DFT results

gaseous GaFI2, name: fluorodiiodogallium by ωB97M-V//ωB97X-D3(BJ) (remark: not checked against measurements) => adiabatic ionization energy 9.89 eV, adiabatic electron affinity 2.06 eV
gaseous C5Me5H, name: pentamethylcyclopentadiene by r²SCAN-D4//ωB97X-D3(BJ) => adiabatic ionization energy 6.76 eV